DFT results

According to r2SCAN+D3(BJ)-ATM, tetragonal Li2MgSe4Ti in I-4, no. 82 has a mean electronic relative permittivity of 4.929, a long-wavelength refractive index (mean over directions) of 2.220 and a birefringence (extraordinary less ordinary index) of 0.041. In experiments on unstrained InP (F-43m), the refractive index is 3.1 (at 4000 nm). In experiments on unstrained InP (zincblende, F-43m), the electronic permittivity is 9.66 (300 K). According to PBEsol, wurtzite InP in P63mc, no. 186 ((11-20) biaxial strain, ε_∥ = -2.4%, ε_⊥ = 0) (remark: doubtful) has a mean electronic relative permittivity of 10.59 and a long-wavelength refractive index (mean over directions) of 3.254. According to r2SCAN+D3(BJ)-ATM, CsKAgSb in P21/m has a mean electronic relative permittivity of 6.306 and a long-wavelength refractive index (mean over directions) of 2.511. At the r2SCAN+D3(BJ)-ATM level, rhombohedral ordered Cd0.2Mg0.8S0.4Se0.6 in R3m, no. 160 shows a mean electronic relative permittivity of 4.370, a long-wavelength refractive index (mean over directions) of 2.091 and a birefringence (extraordinary less ordinary index) of -0.008. As measured, OZn (P63mc) has an electronic permittivity of 3.7. As measured, OZn (zincite, P63mc) has a refractive index of 2. At the LDA level, cubic OZn in F-43m, no. 216 (remark: doubtful) shows a mean electronic relative permittivity of 5.348 and a long-wavelength refractive index (mean over directions) of 2.312. According to SOGGA, trigonal ordered K0.5Na0.5ZnP in P-3m1, no. 164 (remark: doubtful) has a mean electronic relative permittivity of 8.643 and a long-wavelength refractive index (mean over directions) of 2.940. According to PBEsol, monoclinic CaLaO6SrTa in Cm, no. 8 has a mean electronic relative permittivity of 4.504 and a long-wavelength refractive index (mean over directions) of 2.122. At the PBEsol level, tetragonal AgBa2CuF2Te2 in P-4m2, no. 115 (3 GPa) (remark: doubtful) shows a mean electronic relative permittivity of 6.983 and a long-wavelength refractive index (mean over directions) of 2.643.